Lu₂O₂Te (space group Amm2, no. 38) was studied in r2SCAN, where its energy of formation equals -3.14 eV per atom. Hf₂GaC (space group P6₃/mmc, no. 194) was studied in r2SCAN, where its shear modulus equals 110 GPa and its Young's modulus equals 265 GPa. Within DD-r2SCANH, SiO2 (space group P6/mmm) is found to have an excess of the least direct gap over the band gap by DD-r2SCANH of 0.00 eV. Within r2SCAN, SrRh₃O₆ (space group P2₁/m, no. 11) (remark: the magnetic order is undecided) is found to have a net moment of 0.00 μB per atom. PrPt2 (space group Fd-3m) was studied in r2SCAN, where its energy of formation equals -1.11 eV per atom. Within r2SCAN+rVV10, the (331) face of Bi₂O₃ (bismuth(III) oxide) (space group Fd-3m, no. 227) is found to have a surface energy of 0.31 J/m². The (11-20) face of Cs₃Bi₅O₉ (space group P31m, no. 157) was studied in r2SCAN+rVV10, where its surface energy equals 0.26 J/m². Within PBEsol, the (101) face of Y₃GeC (space group Pnma, no. 62) is found to have a surface energy of 1.13 J/m². Ti₈C₃N₄ (space group I4/mmm, no. 139) was studied in r2SCAN, where its energy of formation equals -1.51 eV per atom. The (001) surface of Ta3Co2Au2 (space group I4/mmm) was studied in r2SCAN, where its surface energy equals 1.11 J/m². The (310) face of Mn₄RuSiB₂ (space group I4/mcm, no. 140) was studied in r2SCAN, where its work function equals 4.36 eV. The (100) surface of InVO2F4 (space group P2/c) was studied in HSE06, as a correction to r2SCAN+rVV10, where its ionisation energy by HSE06 equals 9.43 eV and its electron affinity by HSE06 at the most stable face equals 6.15 eV.